Calculated properties

| crystal | space group | functional | result |
|---|---|---|---|
| tetragonal Li₄Ba₂InSb₃ | #115 | r²SCAN+rVV10 | on-site magnetic moment m_Ba 0.03 μ_B; on-site magnetic moment m_In 0.13 μ_B |
| triclinic C₃₀H₂₄CoN₄O₁₄ | #2 | r²SCAN+rVV10 | on-site magnetic moment m_Co 2.54 μ_B |
| Y2MnRu5B2 | P4/mbm | r2SCAN | on-site magnetic moment m_Mn 3.47 μ_B |
| trigonal PuMg₂Sb₂ | #164 | r²SCAN+rVV10 | on-site magnetic moment m_Pu 5.44 μ_B; on-site magnetic moment m_Sb -0.04 μ_B |
| orthorhombic NaMg₂VF₈ | #65 | r²SCAN+U | on-site magnetic moment m_V 1.53 μ_B |
| monoclinic MnRuAs₆ | #12 | r2SCAN | on-site magnetic moment m_Mn 3.22 μ_B; on-site magnetic moment m_Ru -0.08 μ_B |
| hexagonal Sc₂S | #194 | r2SCAN | on-site magnetic moment m_Sc 0.32 μ_B |
| trigonal Rb₃NpTi₂O₈ | #164 | r2SCAN | on-site magnetic moment m_Np 1.81 μ_B |
| orthorhombic Rb₂CrBrCl₃ | #41 | r²SCAN+U+rVV10 | on-site magnetic moment m_Cr 3.47 μ_B |
| orthorhombic TiCoNiRh | #47 | r2SCAN | on-site magnetic moment m_Ti -0.37 μ_B; on-site magnetic moment m_Co 1.70 μ_B; on-site magnetic moment m_Ni 0.28 μ_B; on-site magnetic moment m_Rh 0.32 μ_B |
| monoclinic Fe₂Al | #12 | r2SCAN | on-site magnetic moment m_Al -0.10 μ_B |
| monoclinic K₂PaNpN₄ | #10 | r2SCAN | on-site magnetic moment m_Np 1.88 μ_B |